Calculated properties

r²SCAN-D4//ωB97X-D3(BJ) gives the gas-phase protolysis Sb(N(CH3)2)3 + HI → Sb(N(CH3)2)2I + HN(CH3)2 a ΔH_rxn at 298 K of -103.0 kJ mol⁻¹.
PW6B95-D3(BJ)//ωB97X-D3(BJ) gives the gas-phase abstraction Rh(EtCp)(cod) + OH → Rh(cyclo[C(CHCH3)CHCHCHCH])(cod) + H2O (cod: 1,5-cyclooctadiene) (remark: the same calculation in ωB97M-V missed its lab check on transition metals' reaction enthalpies) a ΔH_rxn at 298 K of -125.6 kJ mol⁻¹.
PW6B95-D3(BJ)//ωB97X-D3(BJ) predicts that the gas-phase abstraction TiBr4 + GeH3 → TiBr3 + GeH3Br (remark: the same calculation in ωB97M-V missed its lab check on transition metals' reaction enthalpies) has a ΔH_rxn at 298 K of -54.0 kJ mol⁻¹.
PBE0-D3(BJ)//ωB97X-D3(BJ) gives the gas-phase insertion MoHCp(CO)3 + SiCl2 → Mo(SiHCl2)Cp(CO)3 (remark: the same calculation in ωB97M-V missed its lab check on transition metals' reaction enthalpies) a ΔH_rxn at 298 K of -212.1 kJ mol⁻¹.
CCSD(T)//ωB97X-D3(BJ) predicts that the gas-phase proton-transfer reaction BBr2I + HI → BBrI2 + HBr has a ΔH_rxn at 298 K of 11.9 kJ mol⁻¹.
r²SCAN-D4//ωB97X-D3(BJ) predicts that the homogeneous gas reaction in which Ir(CH2CHCH2)(CO)3 oxidatively adds HI to afford IrH(CH2CHCH2)I(CO)3 (remark: the same calculation in ωB97M-V missed its lab check on transition metals' reaction enthalpies; the path may end in a higher isomer of the product) has a ΔH_rxn at 298 K of -58.6 kJ mol⁻¹.
r²SCAN-D4//ωB97X-D3(BJ) gives the metathesis reaction RuOF4 + TiCl4 → RuOClF3 + TiCl3F in the gas phase (remark: not checked against measurements) a ΔH_rxn at 298 K of -60.2 kJ mol⁻¹.
r²SCAN-D4//ωB97X-D3(BJ) predicts that the metathesis reaction HfH3F + SiH4 → HfH4 + SiH3F in the gas phase (remark: not checked against measurements) has a ΔH_rxn at 298 K of 137.0 kJ mol⁻¹.
ωB97M-V//ωB97X-D3(BJ) gives the gas-phase ligand exchange AlF3 + Si(CH3)3(N(CH3)2) → Al(N(CH3)2)F2 + SiF(CH3)3 (remark: not checked against measurements) a ΔH_rxn at 298 K of -18.7 kJ mol⁻¹, a Gibbs free energy change for the reaction at 100 °C and 1 bar of -19.5 kJ mol⁻¹, a Gibbs free energy change for the reaction at 200 °C and 1 bar of -19.9 kJ mol⁻¹, a Gibbs free energy change for the reaction at 300 °C and 1 bar of -20.4 kJ mol⁻¹ and a Gibbs free energy change for the reaction at 400 °C and 1 bar of -20.8 kJ mol⁻¹.
ωB97M-V//ωB97X-D3(BJ) gives the homogeneous gas reaction in which PtCl2(CO) oxidatively adds HF to afford PtHCl2F(CO) (remark: this method missed its lab check on transition metals' reaction enthalpies; a species has a lower, rearranged form) a ΔH_rxn at 298 K of 63.1 kJ mol⁻¹, a Gibbs free energy change for the reaction at 100 °C and 1 bar of 115.1 kJ mol⁻¹, a Gibbs free energy change for the reaction at 200 °C and 1 bar of 128.8 kJ mol⁻¹, a Gibbs free energy change for the reaction at 300 °C and 1 bar of 142.4 kJ mol⁻¹ and a Gibbs free energy change for the reaction at 400 °C and 1 bar of 155.8 kJ mol⁻¹.
CCSD(T)//ωB97X-D3(BJ) predicts that the metathesis reaction WOF4 + SiCl4 → WOClF3 + SiCl3F in the gas phase (remark: not checked against measurements) has a ΔH_rxn at 298 K of -31.2 kJ mol⁻¹.
PBE0-D3(BJ)//ωB97X-D3(BJ) gives the gas-phase reaction of Al(CH3CH(CH3)O)(CH3)2 with CH3OH to form Al(CH3O)(CH3)2 and CH3CH(CH3)OH a ΔH_rxn at 298 K of 1.1 kJ mol⁻¹.
CCSD(T)//ωB97X-D3(BJ) gives the gas-phase proton-transfer reaction WCl6 + PH3 → W(PH2)Cl5 + HCl (remark: the same calculation in ωB97M-V missed its lab check on transition metals' reaction enthalpies) a ΔH_rxn at 298 K of 38.3 kJ mol⁻¹.
r²SCAN-D4//ωB97X-D3(BJ) predicts that the gas-phase ligand exchange Ni(EtCp)2 + AlCl3 → Ni(EtCp)Cl + Al(EtCp)Cl2 (remark: not checked against measurements) has a ΔH_rxn at 298 K of 57.9 kJ mol⁻¹.
PBE0-D3(BJ)//ωB97X-D3(BJ) predicts that the gas-phase ligand exchange TaCl5 + GeH4 → TaHCl4 + GeH3Cl (remark: not checked against measurements) has a ΔH_rxn at 298 K of 55.1 kJ mol⁻¹.
PW6B95-D3(BJ)//ωB97X-D3(BJ) predicts that the metathesis reaction Co(CH2CHCH2)(CO)3 + SiCl4 → CoCl(CO)3 + SiCl3CH2CHCH2 in the gas phase (remark: not checked against measurements) has a ΔH_rxn at 298 K of -5.1 kJ mol⁻¹.